First-principles data

With r²SCAN, we obtain for TaW (#8) a N(E_F) of 0.69 per eV per atom. With r²SCAN, we obtain for PdCu₄Au₅ (#123) an average volume per atom of 14.8 A^3/atom. With r2SCAN+rVV10 shifted to the HSE06 gap, we obtain for CsSrNpCl₆ (#163) a threshold energy for direct absorption of 1 per micrometer of 5.12 eV, a calculated offset of the absorption onset above the band gap of 1.28 eV, a threshold energy for direct absorption of 10 per micrometer of 5.18 eV, an α_dir(589 nm) of 0.00 per μm and an ideal solar cell efficiency η (thickness L = 0.5 μm, direct absorption) of 0.0 %. With r²SCAN, we obtain for MgAu₂Zn₄ (#136) a D(E_F) with spin-orbit interaction of 0.23 per eV per atom. Calculations on Zr5RhSb3 (P63/mcm) with r²SCAN yield a 400–700 nm absorption cross section per volume of a sphere in water in the small-particle limit of 13 μm²/μm³ and a 700–1350 nm absorption cross section per volume of a sphere in water in the small-particle limit of 5.0 μm²/μm³. Calculations on Rb2VIBr5 (Imm2) with r2SCAN+U+rVV10 yield a convex hull distance ΔE_hull of 69 meV/atom, a mass per unit volume of 4.27 g/cm3 and a formation energy per atom including spin-orbit coupling of -1.317 eV atom⁻¹. Calculations on KTl₂InF₆ (#87) with HSE06 yield a calculated band gap of 5.19 eV. With r2SCAN+rVV10, we obtain for UO₂(C₂O₄)·3H₂O (#14) a ⟨V_Bader⟩(U) of 14.9 Å3, a ⟨V_Bader⟩(H) of 1.8 Å3, a ⟨V_Bader⟩(C) of 4.4 Å3 and a ⟨V_Bader⟩(O) of 17.5 Å3. Calculations on Pb₂VO(SeO₃)₃ (#14) with r2SCAN+U yield a convex hull distance ΔE_hull of 0.0 meV/atom, a mass per unit volume of 6.01 g/cm3 and a formation energy per atom including spin-orbit coupling of -1.355 eV atom⁻¹. Calculations on Ti₅O (#15) with r²SCAN yield an enthalpy of formation of -1.02 eV atom⁻¹. With r²SCAN, we obtain for Zr3VCo8 (R3m) a N(E_F) of 0.95 per eV per atom. With r²SCAN, we obtain for NiPd6Cu5 (Cmmm) a spontaneous magnetization of 0.13 T and a spin polarisation at the Fermi level of -29 %.